First-principles data

compound  space group  case  functional  magnetic disordering energy [meV per spin]  fraction of the local moment magnitude retained in the spin-disordered state [%]  pressure change on spin disordering [GPa]
MnPd$_4$H  P4/mmm  transition: Néel  r2SCAN  24  101  0.3